Formula	Symmetry	Case	Method	p-type Seebeck coefficient S (CRTA, p = 10²⁰ cm⁻³, T = 600 K) [uV/K]	Inertial (conductivity) effective mass at 600 K with 10²⁰ holes/cm³ [m_e]	p-type Fermi surface complexity factor N$_v$*K* at 10²⁰ cm⁻³ and 600 K	p-type PF_max (600 K, τ = 10 fs) [μW/(cm K²)]	Maximum p-type power factor along the best axis at 600 K (τ = 10 fs) [μW/(cm K²)]	p-type power factor anisotropy at 600 K (best-axis peak over worst-axis value at the same doping)
SnBi$_4$Te$_7$	P$\bar{3}$m1	temperature: 600, bands: hse06, doping: 20	Boltzmann transport at a constant relaxation time (r2SCAN's bands fitted to HSE06's, with spin-orbit coupling)	135	0.20	5.4	26.2	29.0	1.4
ordered ZnSiSb$_{0.5}$As$_{1.5}$	C2	temperature: 600, bands: hse06, doping: 20	Boltzmann transport at a constant relaxation time (r2SCAN's bands fitted to HSE06's, with spin-orbit coupling)	176	0.46	2.5	25.7	31.5	1.4
Bi4Te3S3	R3m	temperature: 600, bands: hse06, doping: 20	Boltzmann transport at a constant relaxation time (r2SCAN's bands fitted to HSE06's, with spin-orbit coupling)	117	1.05	0.4	3.8	5.8	48.1